formula	space group	theory	net spin moment [μB/atom]
tetragonal Mg2Nb2Ag5In	#99	DFT-PBEsol	0.00